r²SCAN+U predicts that Y3CoO6 (space group Cmc21) has an electron effective mass along c of 28 m_0.